Calculated properties

Within r²SCAN on HSE06 geometries, a N–H defect pair (N_{B}–H_{i}) in h-boron nitride (at the measured lattice, charge -2, spin 1/2, about C1 symmetry, nucleus: B with 4 N at 1.53 to 1.56 Å, 1.56 Å from the atom with the most spin) (remark: in a test radical the isotropic part was over 25% off the all-electron value) is found to have an a_iso(¹¹B) of -14.8 MHz and an A_dip(¹¹B) (A∥ = A_iso + 2A_dip) of 1.83 MHz.